{"compound": "aluminum nitride", "system": "Ni_Al center, charge +1, spin 1, about C3v symmetry, nucleus: N with 1 Ni at 1.89 Å and 3 Al at 1.90 to 1.94 Å, 1.89 Å from the atom with the most spin, mean of 3 alike", "method": "r2SCAN on HSE06 geometries", "remark": "may be spin-contaminated; in a test radical the isotropic part was over 25% off the all-electron value", "¹⁴N isotropic hyperfine coupling constant [MHz]": 12.9, "¹⁴N dipolar HFCC A_dip (A∥ = A_iso + 2A_dip) [MHz]": 4.47}
{"compound": "wurtzite GaN", "space_group": "P63mc", "system": "Li on Ga's site next to Sn on Ga's site, charge 0, spin 1/2, about C1 symmetry, nucleus: N with 3 Ga at 1.94 to 1.95 Å and 1 Li at 2.34 Å, with the most spin", "method": "DD-PBE0 on HSE06 geometries", "¹⁴N isotropic hyperfine coupling constant [MHz]": 25.4, "¹⁴N dipolar HFCC A_dip (A∥ = A_iso + 2A_dip) [MHz]": 35.2, "e²Qq/h (¹⁴N) [MHz]": 4.10, "spin-up minus spin-down electron count in the atom's Voronoi cell [electrons]": 0.755}